rev-vdW-DF2 gives Ca2In2S5 in P-3m1, trigonal a formation energy of -1.33 eV atom⁻¹. r²SCAN gives CaPd5Ge2 in Immm, orthorhombic a formation energy of -0.63 eV atom⁻¹. r²SCAN gives Ti2VPd in P4/mmm a formation energy of -0.35 eV atom⁻¹. r²SCAN predicts that Cd31CoO16Te16 in C2, monoclinic has a formation energy of -0.78 eV atom⁻¹. r²SCAN predicts that NaPd3Sn2 in P6mm, hexagonal has a formation energy of -0.48 eV atom⁻¹. r²SCAN gives PbZr3O7 in P2_1/m, monoclinic a formation energy of -3.23 eV atom⁻¹. r2SCAN+rVV10 gives K3Na2AuP2 in P6_3/mmc, hexagonal a formation energy of -0.50 eV atom⁻¹. r2SCAN+rVV10 gives Na3OI in P6_3/mmc, hexagonal a formation energy of -1.43 eV atom⁻¹. r2SCAN+U predicts that Li3Mn3Ti2O10 in P-1, triclinic has a formation energy of -2.50 eV atom⁻¹. r²SCAN predicts that Na2TlGdCl6 in P2_1, monoclinic has a formation energy of -2.12 eV atom⁻¹. r2SCAN+U predicts that Bi7Cu16HfO32 in C2, monoclinic has a formation energy of -1.09 eV atom⁻¹. Measurements on Sb2Te3 (R-3m) find a formation enthalpy of -56.5 kJ/mol, or -0.117 eV/atom (rhombohedral, 298 K). r2SCAN+U+rVV10 predicts that rhombohedral antimony telluride in R-3m, rhombohedral has a formation energy of -0.13 eV atom⁻¹. r²SCAN gives MnAl2Si in P6_3/mmc, hexagonal a formation energy of -0.19 eV atom⁻¹. r²SCAN gives LiZr8Nb7C16 in P-1 a formation energy of -0.74 eV atom⁻¹. r²SCAN gives Mn3CoSi in P2_13, cubic a formation energy of -0.28 eV atom⁻¹. HSE predicts that AgCu2TaS4 in P-42m, tetragonal has a formation energy of -0.72 eV atom⁻¹.